Simulation summary

At the DFT-r2SCAN level, monoclinic BaSr2CdGe4Si in No. 8 (remark: doubtful: it includes the strain energy of another functional's geometry) shows an energy of mixing from Sr3CdGe4Si and Ba3CdGe4Si in the Cm structure of 10.60 meV/atom.